Simulation summary

| Compound | Theory | Remark | 0 K thermochemical limit for the reaction [eV] |
|---|---|---|---|
| gas-phase dissociative electron attachment e⁻ + AlH(NMe2) → Al(NMe2) + H⁻ | CCSD(T)//ωB97X-D3(BJ) | not checked against measurements | 1.04 |